DFT results

Compound; Case; Functional; Remark; Change in vacuum-level discontinuity on dopant incorporation (surface with positive polarization charge minus surface with negative polarization charge) [eV]
unsupported 6-cation-layer (001) slab cleaved from ferroelectric o-HfO2 (Pca21); polar axis c, 1×2 cell, with 2 × (OH⁻ added on the positive face and H⁺ added on the negative face), doped with 1 N for O and 1 F for O per 52 Å² cell, dopants in the outermost cation layer at the polarization's positive face; PBEsol on r²SCAN+rVV10 geometries; "not checked against measurements; includes a lasting rearrangement of the host; sensitive to the arrangement of H"; -0.55